DFT results

According to r2SCAN meta-GGA, Fe5Sn2Si [No. 65] (+1.5% uniaxial strain along [010]) (remark: not the ground state; doubtful: it relaxed to a cell whose proportions differ from the given one's by over 8%) has a density of states within about 0.4 eV of the Fermi level of 0.709 states/eV per atom, a spin polarisation near the Fermi level of -34.06 %, a largest spin moment on one atom of 2.896 μB, an energy relative to the unstrained cell of 0.932 meV/atom and a uniaxial stress, positive in tension of 1.239 GPa.
At the rev-vdW-DF2 level, germanium ditelluride [No. 14] shows a density of states within about 0.4 eV of the Fermi level of 0.319 states/eV per atom.
At the r2SCAN meta-GGA level, VMoPd10 [No. 12] shows a density of states within about 0.4 eV of the Fermi level of 0.934 states/eV per atom, a spin polarisation near the Fermi level of 10.51 % and a largest spin moment on one atom of 1.723 μB.
At the DFT-LDA level, ordered TaReS2.5Te1.5 [No. 156] shows a density of states within about 0.4 eV of the Fermi level of 0.724 states/eV per atom.
At the AM05 level, NbMn2Ga [Fm-3m] (spins alternating (110) planes) shows a density of states within about 0.4 eV of the Fermi level of 0.902 states/eV per atom and a largest spin moment on one atom of 1.241 μB.
At the rVV10 level, TaCo4Ge6 [No. 121] (remark: doubtful: the average over energy may be far from the value at the Fermi level itself, and can even change the other way) shows a density of states within about 0.4 eV of the Fermi level of 0.552 states/eV per atom.
At the SCAN+rVV10 level, AgC2Se2O6F6 [No. 2] shows a density of states within about 0.4 eV of the Fermi level of 0.156 states/eV per atom.
At the r2SCAN meta-GGA level, Ni2Cu7Sn3 [No. 156] shows a density of states within about 0.4 eV of the Fermi level of 0.304 states/eV per atom.
At the M06-SX level, Al4B2P5Sb [No. 156] (remark: doubtful) shows a density of states within about 0.4 eV of the Fermi level of 0.070 states/eV per atom.
At the HSE06 hybrid DFT level, Ti10ON [No. 2] (+1% uniaxial strain along [001]) shows a density of states within about 0.4 eV of the Fermi level of 0.463 states/eV per atom, an energy relative to the unstrained cell of 1.087 meV/atom and a uniaxial stress, positive in tension of 2.233 GPa.
At the DFT-LDA level, In5GaAl2N4Sb4 [Pm] shows a density of states within about 0.4 eV of the Fermi level of 0.244 states/eV per atom.
According to rev-vdW-DF2, HfW4Se5Te5 [No. 156] has a density of states within about 0.4 eV of the Fermi level of 0.503 states/eV per atom.